Computed values

Within DFT-HSE06, a nickel-on-silver substitution in monoclinic ZnAgRbSe2 (space group C2/m) (on 1 of 6 sublattice sites) (remark: doubtful: it includes the strain energy of another functional's geometry) is found to have an energy of substitution of 0.01 eV. Within r²SCAN+D3(BJ), In substituting for Ti (site 2 of 2) in La4Ti3O12 (space group R-3) (1 in 6) is found to have an energy of substitution of 7.46 eV. Ga substituting for Ge in KGeCl3 (space group P21/m) (1 in 6) was studied in r²SCAN+D3(BJ) (remark: doubtful: it includes the strain energy of another functional's geometry), where its energy of substitution equals 0.08 eV. Within DFT-HSE06, an indium-on-mercury substitution (site 2 of 2) in orthorhombic HgCuSeBr (space group Pmma) (on 1 of 8 sublattice sites) (remark: doubtful: it includes the strain energy of another functional's geometry) is found to have an energy of substitution of 0.57 eV. Within r²SCAN+rVV10, a cobalt-on-zirconium substitution in tetragonal dizirconium silicide (Zr2Si) (space group I4/mcm) (on 1 of 16 sublattice sites) is found to have an energy of substitution of 2.56 eV. Within vdW-DF2, a sulfur-on-oxygen substitution (site 2 of 3) in monoclinic RhSrBaO3 (space group C2/m) (on 1 of 18 sublattice sites) (remark: doubtful: it includes the strain energy of another functional's geometry) is found to have an energy of substitution of 2.32 eV. Within DFT-PBEsol, Ru substituting for Cr in Cr3Ir (space group Pm-3n) (1 in 24) is found to have an energy of substitution of 0.27 eV. Ni substituting for Pt (11-fold site) in Pt2Si (space group P31m) (1 in 18) was studied in AM05 (remark: doubtful: it includes the strain energy of another functional's geometry), where its energy of substitution equals 0.21 eV.